Calculated properties

Crystal	Symmetry	Case	Method	Remark	Result
VSn2TaTe7Se	Pm	at 2 GPa	r2SCAN+D3(BJ)	-	reflectance at 589 nm 45.50 %; refractive index at 589 nm 2.850; extinction coefficient at 589 nm 2.469; refractive index at 193 nm 1.440; extinction coefficient at 193 nm 2.196
Ca2O8Si3	C2/m, no. 12	-	HSE06+BSE	-	reflectance at 589 nm 8.625 %; refractive index at 589 nm 1.832
HIrS2	Pmn21, no. 31	-	evGW0@r2SCAN	doubtful	reflectance at 589 nm 35.92 %; refractive index at 589 nm 3.932; extinction coefficient at 589 nm 0.468
Cu6O8Sn	Fm-3m, no. 225	at 3 GPa	r²SCAN	-	reflectance at 589 nm 17.78 %; refractive index at 589 nm 2.321; extinction coefficient at 589 nm 0.512; refractive index at 193 nm 1.618; extinction coefficient at 193 nm 1.189
InTe	Fm-3m	-	r²SCAN	-	reflectance at 589 nm 43.67 %; refractive index at 589 nm 4.322; extinction coefficient at 589 nm 1.539; refractive index at 193 nm 1.225; extinction coefficient at 193 nm 1.405
L12 PbPd3	-	-	PBEsol	-	reflectance at 589 nm 70.14 %; refractive index at 589 nm 3.204; extinction coefficient at 589 nm 5.024; extinction coefficient at 193 nm 1.846
AuGeSb	F-43m, no. 216	-	PBEsol	-	reflectance at 589 nm 65.71 %; refractive index at 589 nm 3.083; extinction coefficient at 589 nm 4.393; extinction coefficient at 193 nm 2.257
PdTe5	C2/m, no. 12	+1% biaxial strain in the (001) plane	r²SCAN	-	reflectance at 589 nm 61.99 %; refractive index at 589 nm 3.361; extinction coefficient at 589 nm 4.043; refractive index at 193 nm 1.483; extinction coefficient at 193 nm 1.490
molybdenum trichloride (MoCl3)	Pm-3m, no. 221	at 1 GPa	MS-PBEl	-	reflectance at 589 nm 8.904 %; refractive index at 589 nm 0.580; extinction coefficient at 589 nm 0.223; refractive index at 193 nm 1.454
MnNi5RhTa	Pmmm, no. 47	+1.6% uniaxial strain along [010], other dimensions held	r²SCAN	-	reflectance at 589 nm 62.85 %; refractive index at 589 nm 4.548; extinction coefficient at 589 nm 4.264; refractive index at 193 nm 1.090; extinction coefficient at 193 nm 2.189
PtCu3	Pmm2	-	TASK	-	reflectance at 589 nm 61.43 %; refractive index at 589 nm 2.499; extinction coefficient at 589 nm 3.698; refractive index at 193 nm 1.385; extinction coefficient at 193 nm 1.696
PdPt2Ta	Pmmn, no. 59	-	MN12-L	-	reflectance at 589 nm 54.35 %; refractive index at 589 nm 4.506; extinction coefficient at 589 nm 3.027; refractive index at 193 nm 1.256; extinction coefficient at 193 nm 2.287
K2PdSe2	Cmc21	-	PBEsol	doubtful	reflectance at 589 nm 40.44 %; extinction coefficient at 589 nm 1.856
CrMo2N4Nb	P3m1, no. 156	-	SCAN	-	reflectance at 589 nm 56.61 %; refractive index at 589 nm 2.595; extinction coefficient at 589 nm 3.316; refractive index at 193 nm 2.104; extinction coefficient at 193 nm 1.643
Cl5Rb2SbSe	I4mm, no. 107	-	HSE06	-	reflectance at 589 nm 9.483 %; refractive index at 589 nm 1.885; extinction coefficient at 589 nm 0.079; refractive index at 193 nm 2.349; extinction coefficient at 193 nm 0.149
Co2MgTa	Fm-3m, no. 225	on the lattice of MgTaIr2	N12	-	reflectance at 589 nm 54.90 %; refractive index at 589 nm 3.901; extinction coefficient at 589 nm 3.253; refractive index at 193 nm 1.170; extinction coefficient at 193 nm 1.776